{"formula": "boron nitride (BN)", "sg": "F-43m", "case": "Mg-C pair (MgB–CN), charge 0, atom: B with 1 C at 1.55 Å and 3 N at 1.56 to 1.60 Å, 1.5 Å from the defect", "xc": "r2SCAN ΔSCF", "remark": "such values missed their lab check, which had only other elements", "core-level B 1s binding-energy shift (relative to the perfect crystal) [eV]": -0.46, "initial-state part of the B 1s shift (relative to the perfect crystal) [eV]": -0.22, "final-state (screening) part of the B 1s shift (relative to the perfect crystal) [eV]": -0.24}
{"formula": "clean (100)-oriented MgO surface", "case": "B atom (in B2H6; bonded to 3 H, and to O and 2 Mg of the surface) of reacted B2H6 (rearranged), surface concentration Γ = 0.71 nm⁻²", "xc": "HSE06 ΔSCF on r2SCAN+rVV10 geometries", "remark": "not checked against measurements; other products may be lower", "core-level B 1s binding-energy shift (relative to B bonded to 4 H and B in gaseous B2H6) [eV]": -1.86}
{"formula": "pristine Pd(111)", "case": "B atom (in B2H5; bonded to 3 H and B, and to 2 Pd of the surface; one of 2 alike) of reacted B2H6 (split into B2H5 (on Pd) and H (on Pd)), surface concentration Γ = 0.95 nm⁻²", "xc": "RPBE ΔSCF on r2SCAN+rVV10 geometries", "remark": "not checked against measurements; other products may be lower", "core-level B 1s binding-energy shift (relative to B bonded to 4 H and B in gaseous B2H6, after adding the adsorbate-free surface's work function) [eV]": -2.94}
{"formula": "α-quartz SiO2", "sg": "P3221", "case": "B on Si's site next to Mg on Si's site, charge -1, atom: B with 3 O at 1.36 to 1.38 Å, part of the defect", "xc": "HSE06 ΔSCF on r2SCAN geometries", "remark": "such values missed their lab check, which had only other elements", "core-level B 1s binding-energy shift (relative to B on Si's site at charge -1) [eV]": 1.13}
{"formula": "pristine Cu(111)", "case": "B atom (in BCl2; bonded to 2 Cl, and to 3 Cu of the surface) of the adsorbed product of the step BCl3 → BCl2* + Cl*, surface concentration Γ = 1.14 nm⁻²", "xc": "PBEsol ΔSCF on r2SCAN+rVV10 geometries", "remark": "not checked against measurements; the product may have lower forms", "core-level B 1s binding-energy shift (relative to B bonded to 3 Cl in gaseous BCl3, after adding the adsorbate-free surface's work function) [eV]": -4.46}